{"formula": "Zr2Ni2GaBi", "sg": "I-42d", "xc": "HSE06 + spin-orbit coupling", "intrinsic Seebeck coefficient at 300 K with DOS scattering [uV/K]": -884, "intrinsic Seebeck coefficient at 600 K with DOS scattering [uV/K]": -440, "intrinsic Seebeck coefficient at 900 K with DOS scattering [uV/K]": -318}